First-principles data

Si(100) (clean, p(2×2), buckled dimers), etch step PF3(g) → F (on 1 Si) + PF2 (on 1 Si) (PF3 breaking its P-F bond), simulation cell of 1.18 nm²
functional: rev-vdW-DF2//r2SCAN+rVV10
remark: not checked against measurements; a higher saddle may lie on the way
activation energy from the adsorbed state: 0.41 eV
transition state energy ETS referenced to the free reactants: -0.31 eV
reverse activation barrier: 1.34 eV

a-SiO2 with an OH site density of 4.1 sites/nm², reaction O-H* + SiH3Cl → O-SiH3* + HCl, A = 1.45 nm² per cell
functional: optB88-vdW//r2SCAN+rVV10
remark: r2SCAN+rVV10 missed its lab check on barriers; one patch of a glass that a learned potential made; the adsorbed and transition states count from slightly different forms of the surface; the reference surface relaxed to a lower form; the slab has a lower form
activation barrier from the adsorbed state: 1.08 eV